DFT results

Hf2ZrO6 (P-3m1), at 10 GPa | PBE | hole mass (harmonic mean over directions): 0.714 m_e
Pd₂Si (Fm3̄m) | LDA | density of states within about 0.2 eV of the Fermi level: 0.578 states/eV per atom | mean Fermi velocity: 5.603 10⁵ m/s
In₂Ga₃P₂As₃ (Cm), +0.5% biaxial strain in the (010) plane | PBEsol | energy relative to the unstrained cell: 0.468 meV/atom | mean in-plane stress, positive in tension: 0.696 GPa
MgCd₂ZnSe₄ (I4̄), +2.4% biaxial strain in the (001) plane | WC | mean electron effective mass: 0.10 electron masses
AlTaSe2Te2, sheet, +3% uniaxial strain along a shortest lattice vector, other dimensions held | PBE (remark: doubtful) | electron affinity: 4.71 eV
BaSrNiWO₆ (F4̄3m), +1.6% uniaxial strain along [001] | PET-OMat-S (machine-learned potential) | energy relative to the unstrained cell: 1.555 meV/atom | uniaxial stress, positive in tension: 2.258 GPa
IrCu₂ (I4/mmm) | MACE-MPA-0 (machine-learned potential) | bulk modulus: 173 GPa
1T-NbTe₂ (P3̄m1) | optB86b-vdW | density of states within about 0.2 eV of the Fermi level: 0.675 states/eV per atom | mean Fermi velocity: 4.364 10⁵ m/s